Computed values

Calculations on the (100) surface plane of orthorhombic B4CrW3 (Imm2, orthorhombic) (film thickness 4.6 Å) with r2SCAN meta-GGA yield a mean nearest-neighbor separation of 2.026 Å, a slab thickness between the outermost nuclei of 3.099 Å and a min. internuclear distance of 1.794 Å.
Calculations on the (100) surface plane of tetragonal Li2RaS4Si (I-42m, tetragonal) (film thickness 6.6 Å) with r2SCAN meta-GGA yield a mean nearest-neighbor separation of 2.328 Å, a slab thickness between the outermost nuclei of 5.905 Å and a min. internuclear distance of 2.100 Å.
With r2SCAN meta-GGA, we obtain for the (001) surface plane of tetragonal CaMg4Pd2 (P4_2/mnm, tetragonal) (film thickness 4.4 Å) a mean nearest-neighbor separation of 2.623 Å, a slab thickness between the outermost nuclei of 2.488 Å and a min. internuclear distance of 2.558 Å.
Calculations on the (100) surface plane of monoclinic Hf2PdSi2 (C2/m, monoclinic) (film thickness 17.9 Å) with r2SCAN meta-GGA yield a mean nearest-neighbor separation of 2.523 Å, a slab thickness between the outermost nuclei of 17.19 Å and a min. internuclear distance of 2.333 Å.
Calculations on the (100) surface plane of orthorhombic Zn3Zr2 (Fdd2, orthorhombic) (film thickness 9.3 Å) with r2SCAN meta-GGA yield a mean nearest-neighbor separation of 2.630 Å, a slab thickness between the outermost nuclei of 8.429 Å and a min. internuclear distance of 2.487 Å.
With DFT (PBEsol), we obtain for the (10-10) surface plane of hexagonal Co2Nb (P6_3/mmc, hexagonal) (film thickness 12.2 Å) a mean nearest-neighbor separation of 2.433 Å, a slab thickness between the outermost nuclei of 10.92 Å and a min. internuclear distance of 2.238 Å.
With r2SCAN meta-GGA, we obtain for the (10-10) surface plane of rhombohedral HgO2Zn (R-3m, rhombohedral) (film thickness 5.5 Å) a mean nearest-neighbor separation of 1.933 Å, a slab thickness between the outermost nuclei of 6.112 Å and a min. internuclear distance of 1.836 Å.
With rVV10, we obtain for a two-dimensional structure of monoclinic SSe7Sn3V (Cm, monoclinic) (2-layer-thick film) a mean nearest-neighbor separation of 2.624 Å, a separation of the outermost nuclei along the surface normal of 9.743 Å and a mean spacing of neighbouring layers of 6.031 Å.
With r2SCAN meta-GGA, we obtain for the (100) surface of W2IrRh (I4/mmm) (7.7 Å film) a mean nearest-neighbor separation of 2.645 Å, a slab thickness between the outermost nuclei of 5.758 Å and a min. internuclear distance of 2.625 Å.
Calculations on the (001) surface plane of monoclinic AgO2Pd (P2/m, monoclinic) (film thickness 14.0 Å) with r2SCAN meta-GGA yield a mean nearest-neighbor separation of 2.035 Å, a slab thickness between the outermost nuclei of 12.81 Å and a min. internuclear distance of 1.985 Å.
Calculations on the (010) surface plane of orthorhombic CCs (Pnma, orthorhombic) (film thickness 7.4 Å) with r2SCAN meta-GGA yield a mean nearest-neighbor separation of 2.191 Å, a slab thickness between the outermost nuclei of 6.159 Å and a min. internuclear distance of 1.260 Å.
Calculations on the (10-11) surface of Ni2Sn3 (R-3c) (10.5 Å film) with DFT (PBEsol) yield a mean nearest-neighbor separation of 2.513 Å, a slab thickness between the outermost nuclei of 8.129 Å and a min. internuclear distance of 2.445 Å.
Calculations on the (100) surface plane of tetragonal PtSn4 (P4/nbm, tetragonal) (film thickness 9.7 Å) with r2SCAN meta-GGA yield a mean nearest-neighbor separation of 2.703 Å, a slab thickness between the outermost nuclei of 8.867 Å and a min. internuclear distance of 2.681 Å.
Calculations on the (100) surface plane of tetragonal Mg3Rh4W (I4/mmm, tetragonal) (film thickness 10.9 Å) with r2SCAN meta-GGA yield a mean nearest-neighbor separation of 2.585 Å, a slab thickness between the outermost nuclei of 9.252 Å and a min. internuclear distance of 2.458 Å.
Calculations on the (010) surface plane of monoclinic AsIn3S3 (Cm, monoclinic) (film thickness 4.0 Å) with HSE06 hybrid DFT yield a mean nearest-neighbor separation of 2.486 Å, a slab thickness between the outermost nuclei of 3.118 Å and a min. internuclear distance of 2.357 Å.
Calculations on the (010) surface plane of monoclinic Br5Cs2Li3 (C2/m, monoclinic) (film thickness 8.7 Å) with HSE06 hybrid DFT yield a mean nearest-neighbor separation of 2.709 Å, a slab thickness between the outermost nuclei of 7.784 Å and a min. internuclear distance of 2.399 Å.